Ac4N2S3 (Pnnm, #58)
functional: r2SCAN+rVV10
electrons per atom (filled shells, S 3p): 4.5
band centre from the valence band top (filled shells, S 3p): -2.42 eV

CaFe2Ge3 (Cmcm, #63)
functional: r2SCAN
electrons per atom (filled shells, Fe 3d): 6.9
band centre from the Fermi level (filled shells, Fe 3d): -2.63 eV
electrons per atom (filled shells, Ge 4s): 1.5
band centre from the Fermi level (filled shells, Ge 4s): -9.39 eV
electrons per atom (filled shells, Ge 4p): 3.1
band centre from the Fermi level (filled shells, Ge 4p): -3.95 eV

C18H26N4O10S2 (P-1, #2)
functional: r2SCAN+rVV10
electrons per atom (filled shells, N 2p): 3.6
band centre from the valence band top (filled shells, N 2p): -6.06 eV
electrons per atom (filled shells, S 3p): 1.3
band centre from the valence band top (filled shells, S 3p): -6.95 eV

HfZrTiAl (I-4m2)
functional: r2SCAN
electrons per atom (filled shells, Al 3p): 2.4
band centre from the Fermi level (filled shells, Al 3p): -2.44 eV

C3H9SBr (P2_1/m, #11)
functional: r2SCAN+rVV10
electrons per atom (filled shells, C 2p): 3.4
electrons per atom (filled shells, H 1s): 0.6
band centre from the valence band top (filled shells, H 1s): -5.37 eV
electrons per atom (filled shells, S 3p): 3.6
electrons per atom (filled shells, Br 4p): 5.8
band centre from the valence band top (filled shells, Br 4p): -0.19 eV

IrSn4Zn (C2/m, #12)
functional: r2SCAN
electrons per atom (filled shells, Sn 5p): 2.6
band centre from the Fermi level (filled shells, Sn 5p): -4.06 eV

Ca2P2Rh5Zn (P4/mbm, #127)
functional: r2SCAN
electrons per atom (filled shells, Rh 4d): 8.5
band centre from the Fermi level (filled shells, Rh 4d): -2.86 eV
electrons per atom (filled shells, Zn 3d): 10
band centre from the Fermi level (filled shells, Zn 3d): -7.11 eV
electrons per atom (filled shells, P 3p): 3.6
band centre from the Fermi level (filled shells, P 3p): -5.59 eV

SSc2 (P6_3/mmc, #194)
functional: r2SCAN
electrons per atom (filled shells, Sc 3d): 1.9
band centre from the Fermi level (filled shells, Sc 3d): -1.91 eV
electrons per atom (filled shells, S 3p): 4.8
band centre from the Fermi level (filled shells, S 3p): -4.94 eV

Fe6InY12 (Im-3, #204)
functional: r2SCAN
electrons per atom (filled shells, In 5p): 2.7
band centre from the Fermi level (filled shells, In 5p): -1.50 eV

Ge3La10Sb3 (P-62m, #189)
functional: r2SCAN
electrons per atom (filled shells, Ge 4p): 3.0
band centre from the Fermi level (filled shells, Ge 4p): -1.56 eV
electrons per atom (filled shells, Sb 5s): 1.5
band centre from the Fermi level (filled shells, Sb 5s): -9.39 eV
electrons per atom (filled shells, Sb 5p): 3.6
band centre from the Fermi level (filled shells, Sb 5p): -2.72 eV

Ta4V2C3As3 (C2/c)
functional: r2SCAN
electrons per atom (filled shells, Ta 5d): 3.9
electrons per atom (filled shells, V 3d): 3.9
band centre from the Fermi level (filled shells, V 3d): -2.71 eV
electrons per atom (filled shells, C 2p): 3.3
band centre from the Fermi level (filled shells, C 2p): -5.00 eV
electrons per atom (filled shells, As 4s): 1.5

huanzalaite (magnesium tungsten oxide)
functional: r2SCAN
electrons per atom (filled shells, W 5d): 3.0
band centre from the valence band top (filled shells, W 5d): -4.08 eV
electrons per atom (filled shells, O 2p): 5.0
band centre from the valence band top (filled shells, O 2p): -2.34 eV

Mo2Sb2O11 (R-3m)
functional: r2SCAN+rVV10
electrons per atom (filled shells, Mo 4d): 3.4
band centre from the valence band top (filled shells, Mo 4d): -4.29 eV
electrons per atom (filled shells, Sb 5s): 0.6
band centre from the valence band top (filled shells, Sb 5s): -8.84 eV
electrons per atom (filled shells, Sb 5p): 1.0
band centre from the valence band top (filled shells, Sb 5p): -5.38 eV

Ca9Sn3N2 (P-3m1)
functional: r2SCAN
electrons per atom (filled shells, Sn 5s): 1.7
band centre from the Fermi level (filled shells, Sn 5s): -6.41 eV
electrons per atom (filled shells, Sn 5p): 4.3
band centre from the Fermi level (filled shells, Sn 5p): -0.88 eV
electrons per atom (filled shells, N 2p): 4.9
band centre from the Fermi level (filled shells, N 2p): -1.92 eV

C12H17ClN2OS (P-1, #2)
functional: r2SCAN+rVV10
electrons per atom (filled shells, C 2p): 2.8
band centre from the valence band top (filled shells, C 2p): -5.21 eV
electrons per atom (filled shells, H 1s): 0.6
band centre from the valence band top (filled shells, H 1s): -5.69 eV
electrons per atom (filled shells, O 2p): 4.7
band centre from the valence band top (filled shells, O 2p): -5.20 eV

Cr4RhRu (F-43m, #216)
functional: r2SCAN
electrons per atom (filled shells, Cr 3d): 5.1
band centre from the Fermi level (filled shells, Cr 3d): -2.42 eV
electrons per atom (filled shells, Ru 4d): 7.2
band centre from the Fermi level (filled shells, Ru 4d): -2.80 eV
electrons per atom (filled shells, Rh 4d): 8.2
band centre from the Fermi level (filled shells, Rh 4d): -3.17 eV